Calculated properties

[rev-vdW-DF2//r2SCAN+rVV10] amorphous Si2N2O surface model with NH2, OH and NH groups at respective areal densities of 1.7, 3.4 and 3.4 nm⁻², reaction O-H* + GeCl4 → O-GeCl3* + HCl, 1.18 nm² cell (remark: r2SCAN+rVV10 missed its lab check on barriers; its edge-sharing tetrahedra may be unusually reactive; one patch of a glass that a learned potential made; the slab has a lower form): transition-state energy (relative to the separated reactants) = 0.09 eV
[rev-vdW-DF2//r2SCAN+rVV10] clean (100) surface of TiN, reaction Mo(cht)(CO)3 → MoC10H8O3* (in which its C bonds to the surface's N; Mo(cht)(CO)3 = tricarbonyl(cycloheptatriene)molybdenum), 1.16 nm² cell (remark: r2SCAN+rVV10 missed its lab check on barriers): transition-state energy (relative to the separated reactants) = -0.56 eV
[rev-vdW-DF2//r2SCAN+rVV10] amorphous SiO2 with 4.1×10¹⁴ OH/cm², reaction O-[C6H12BO2]* + MoCl5 → O-MoCl4* + [C6H12BO2]Cl at a full inhibitor layer of pinacolborane (bound by HBpin + H* → BC6H12O2* + H2; 2.8 per nm²), less one molecule per cell,, 1.45 nm² cell (remark: not checked against measurements; one patch of a glass that a learned potential made; the slab has a lower form): transition-state energy (relative to the separated reactants) = 1.20 eV, activation barrier (from the adsorbed state) = 1.87 eV, reaction energy (from the separated reactants to the adsorbed products) = 0.36 eV, reaction energy (from the separated reactants to the separated products) = 1.00 eV
[optB88-vdW//r2SCAN+rVV10] amorphous Al2O3 with 7.2×10¹⁴ OH/cm², reaction O-H* + AlMe2(OiPr) → O-AlMe(OiPr)* + CH4 (AlMe2(OiPr) = isopropoxodimethylaluminium) at a full inhibitor layer of (dimethylamino)trimethylsilane (bound by SiMe3(NMe2) + H* → SiC3H9* + C2H7N; 2.7 per nm²), less one molecule per cell,, 1.11 nm² cell (remark: not checked against measurements; one patch of a glass that a learned potential made; the slab has a lower form): transition-state energy (relative to the separated reactants) = -1.82 eV, activation barrier (from the adsorbed state) = 0.71 eV, shift of the transition-state energy by the inhibitor (inhibited less uninhibited surface, each at its best site) = 0.00 eV, reaction energy (from the separated reactants to the adsorbed products) = -2.78 eV, reaction energy (from the separated reactants to the separated products) = -3.71 eV
[r2SCAN+rVV10] amorphous Ta3N5 network, reaction Ta-N + H2O → Ta-OH + H-N of one molecule with one Ta-N bond, at one 2.06 Å bond picked for a low transition state, with the attacked Ta bonded to 6 N, and the leaving N to 3 Ta at angles of 103° and 119° to the bond (remark: barely checked against measurements; a learned potential made the glass; other bonds change too; probably about 0.2 eV too low, to judge by coupled cluster on molecules; the search is unsure in glasses with a metal; the attacked bond doesn't fully break): transition-state energy (relative to the free gas and the empty glass) = -0.29 eV
[optB88-vdW//r2SCAN+rVV10] amorphous HfO2 with 6.7×10¹⁴ OH/cm², reaction BCl3 → BCl2* + Cl*, 1.19 nm² cell (remark: r2SCAN+rVV10 missed its lab check on barriers; one patch of a glass that a learned potential made; other bonds change too): transition-state energy (relative to the separated reactants) = -1.98 eV
[r2SCAN+rVV10] a-Si3N4 with an areal density of 4.3 per nm² for NH2 and 4.3 per nm² for NH, reaction [C11H19O2]* + Hf(NMe2)4 → NMe2* + [C11H19O2]Hf(NMe2)3 (Hf(NMe2)4 = tetrakis(dimethylamido)hafnium) at a full inhibitor layer of 2,2,6,6-tetramethyl-3,5-heptanedione (enol) (bound by Hthd + NH2* → C11H19O2* + NH3; 1.7 per nm²), less one molecule per cell,, 1.16 nm² cell (remark: not checked against measurements; from a constrained structure, not a true saddle; its edge-sharing tetrahedra may be unusually reactive; one patch of a glass that a learned potential made; other bonds change too; the reference layer relaxed to a lower form; the slab has a lower form): transition-state energy (relative to the separated reactants) = 4.03 eV, activation barrier (from the adsorbed state) = 5.08 eV
[rev-vdW-DF2//r2SCAN+rVV10] clean molybdenum (110) surface, reaction MoCl5 → MoCl4* + Cl* at a full inhibitor layer of pivalic acid (bound by tBuCOOH → C5H9O* + O* + ½ H2; 2.6 per nm²), 1.54 nm² cell (remark: not checked against measurements; the inhibitors move aside, over an unknown barrier; the top may be a constrained point on the way into the layer): transition-state energy (relative to the separated reactants) = -0.55 eV
[r2SCAN+rVV10] clean tungsten (110) surface, reaction HfCp(OMe)3 → Hf(C5H5)(OMe)2* + OMe* (HfCp(OMe)3 = (cyclopentadienyl)trimethoxohafnium) at a full inhibitor layer of acetic acid (bound by AcOH → C2H3O2* + ½ H2; 7.4 per nm²), 1.48 nm² cell (remark: not checked against measurements; from a constrained structure, not a true saddle): transition-state energy (relative to the separated reactants) = 6.57 eV, activation barrier (from the adsorbed state) = 7.15 eV, shift of the transition-state energy by the inhibitor (inhibited less uninhibited surface, each at its best site) = 9.87 eV
[r2SCAN+rVV10] clean copper (111) surface, reaction [C4H8S]H* + RuO4 → [C4H8S]ORuO2(OH)* at a full inhibitor layer of butanethiol (bound by BuSH → C4H9S* + ½ H2; 6.1 per nm²), 1.48 nm² cell (remark: not checked against measurements; an unconfirmed saddle): transition-state energy (relative to the separated reactants) = 0.41 eV
[optB88-vdW//r2SCAN+rVV10] bare Ru(0001), reaction Hf(NMe2)4 → C8H23HfN4* + H* (by C-H scission; Hf(NMe2)4 = tetrakis(dimethylamido)hafnium) at a full inhibitor layer of butanoic acid (bound by nPrCOOH → C4H7O2* + ½ H2; 6.3 per nm²), 1.57 nm² cell (remark: not checked against measurements; from a constrained structure, not a true saddle; the inhibitors move aside, over an unknown barrier): transition-state energy (relative to the separated reactants) = 6.91 eV, activation barrier (from the adsorbed state) = 7.67 eV, shift of the transition-state energy by the inhibitor (inhibited less uninhibited surface, each at its best site) = 9.64 eV
[r2SCAN+rVV10] porous organosilicate glass (SiCOH) with two methyl groups to three Si (modelled as Si27C18O45H54), reaction Si-O + HF → Si-F + H-O of one molecule with one Si-O bond, at one 1.62 Å bond picked as typical, with the attacked Si bonded to 3 O and 1 C, and the leaving O to 2 Si at an angle of 139° to the bond (remark: barely checked against measurements; the glass is a bond-switching model; probably about 0.2 eV too low, to judge by coupled cluster on molecules; the highest of 2 saddles): transition-state energy (relative to the free gas and the empty glass) = 0.91 eV, activation barrier (from the molecule's lowest state beside the bond) = 1.41 eV
[optB88-vdW//r2SCAN+rVV10] clean cobalt (0001) surface, reaction CoCp2 → C10H9Co* + H* (by C-H scission; CoCp2 = bis(cyclopentadienyl)cobalt) at a full inhibitor layer of bis(dimethylamino)dimethylsilane (bound by SiMe2(NMe2)2 → SiC6H17N2* + ½ H2; 0.7 per nm²), 1.47 nm² cell (remark: not checked against measurements; its electronic state is in doubt): transition-state energy (relative to the separated reactants) = -0.95 eV, activation barrier (from the adsorbed state) = 0.24 eV, shift of the transition-state energy by the inhibitor (inhibited less uninhibited surface, each at its best site) = 0.07 eV
[optB88-vdW//r2SCAN+rVV10] bare Pt(111), reaction [C4H9S]* + Ru(tmm)(CO)3 → [C4H9S]Ru(tmm)(CO)2* + CO (Ru(tmm)(CO)3 = tricarbonyl(trimethylenemethane)ruthenium) at a full inhibitor layer of butanethiol (bound by BuSH → C4H9S* + ½ H2; 5.4 per nm²), 1.67 nm² cell (remark: not checked against measurements; from a constrained structure, not a true saddle): transition-state energy (relative to the separated reactants) = 4.68 eV, activation barrier (from the adsorbed state) = 5.22 eV
[r2SCAN on r2SCAN+rVV10 geometries] organosilicate glass (SiCOH) with CH3/Si = 1 (Si22C22O33H66 model), reaction Si-O + H2 → Si-H + H-O of one molecule with one Si-O bond, at one 1.64 Å bond picked for a low transition state, with the attacked Si bonded to 2 O and 2 C, and the leaving O to 2 Si at an angle of 137° to the bond (remark: barely checked against measurements; the glass is a bond-switching model; probably about 0.2 eV too low, to judge by coupled cluster on molecules): transition-state energy (relative to the free gas and the empty glass) = 2.56 eV, activation barrier (from the molecule's lowest state beside the bond) = 2.48 eV
[HSE06-D3(BJ)//r2SCAN+rVV10] hydroxylated m-ZrO2(-111) with 4.5 bridging OH/nm², reaction O-H* + Ru(EtCp)2 → O-Ru(EtCp)* + EtCpH (Ru(EtCp)2 = bis(ethylcyclopentadienyl)ruthenium) at a full inhibitor layer of (dimethylamino)trimethylsilane (bound by SiMe3(NMe2) + H* → SiC3H9* + C2H7N; 3.0 per nm²), 1.33 nm² cell (remark: not checked against measurements; from a constrained structure, not a true saddle): transition-state energy (relative to the separated reactants) = 5.57 eV, activation barrier (from the adsorbed state) = 6.22 eV, shift of the transition-state energy by the inhibitor (inhibited less uninhibited surface, each at its best site) = 4.79 eV
[HSE06-D3(BJ)//r2SCAN+rVV10] Ge(111):H (1 H per top Ge), etch step (*Ge)3Ge(OH) + HF(g) → (*Ge)2GeF(OH) + *GeH (HF breaking the Ge-Ge back bond), 1.25 nm² cell (remark: r2SCAN+rVV10 missed its lab check on barriers; a structure isn't fully relaxed): transition-state energy (relative to the separated reactants) = 1.82 eV
[HSE06-D3(BJ)//r2SCAN+rVV10] amorphous MoO3 with 4.1 OH/nm² (model of the native oxide on Mo), reaction O-[C6H11]* + HfCl4 → O-HfCl3* + [C6H11]Cl at a full inhibitor layer of 3-hexyne (bound by hexyne + H* → C6H11*; 2.7 per nm²), less one molecule per cell,, 1.46 nm² cell (remark: not checked against measurements; a structure isn't fully relaxed; from a constrained structure, not a true saddle; one patch of a glass that a learned potential made): transition-state energy (relative to the separated reactants) = 1.13 eV, activation barrier (from the adsorbed state) = 2.20 eV
[optB88-vdW//r2SCAN+rVV10] amorphous TiO2 with 4.1×10¹⁴ OH/cm², reaction O-H* + MoCl5 → O-MoCl4* + HCl at a full inhibitor layer of aniline (bound by aniline + OH* → C6H6N* + H2O; 2.7 per nm²), 1.46 nm² cell (remark: not checked against measurements; from a constrained structure, not a true saddle; its electronic state is in doubt; one patch of a glass that a learned potential made; the products lie above the transition state): transition-state energy (relative to the separated reactants) = -0.56 eV, shift of the transition-state energy by the inhibitor (inhibited less uninhibited surface, each at its best site) = 0.33 eV
[r2SCAN+rVV10] organosilicate glass (SiCOH) with 25% of its bridges as Si-CH2-Si (Si32C16O48H32 model), reaction Si-O + NH3 → Si-NH2 + H-O of one molecule with one Si-O bond, at one 1.62 Å bond picked as typical, with the attacked Si bonded to 4 O, and the leaving O to 2 Si at an angle of 136° to the bond (remark: barely checked against measurements; the glass is a bond-switching model; probably about 0.2 eV too low, to judge by coupled cluster on molecules): transition-state energy (relative to the free gas and the empty glass) = 2.05 eV, activation barrier (from the molecule's lowest state beside the bond) = 2.22 eV